According to r2SCAN-L, NbCu in P4/mmm has a formation energy of 0.09 eV/atom. At the PBEsol level, intermetallic CuPdAu7 in P-31c, no. 163 shows a formation energy of -0.03 eV/atom. According to PBEsol, intermetallic Mn8Ga in I4/mmm, no. 139 has a formation energy of -0.03 eV/atom. According to PBEsol, Ru2CoPt4Al in P4/mmm (remark: not the ground state) has a formation energy of -0.18 eV/atom. At the PET-OMat-S (machine-learned potential) level, yttrium indium sulfide (Y4InS3) in I4/mmm, no. 139 shows a formation energy of -1.56 eV/atom. According to LDA, CuAsTe3 in Cmc2_1, no. 36 has a formation energy of 0.05 eV/atom. At the r2SCAN+D3(BJ) level, Bi4SeSTe4 in C2/m, no. 12 (67% unlike-species pairs, C2/m ordering) shows a formation energy of -0.30 eV/atom. According to RPA@r2SCAN, GaAl3N3Sb in P3m1, no. 156 has a formation energy of -1.00 eV/atom.